{"compound": "6H-SiC (000-1) with an Os overlayer", "method": "r2SCAN with HSE06 band edges", "remark": "this method failed its lab check", "electron barrier [eV]": 0.89, "hole barrier [eV]": 2.02}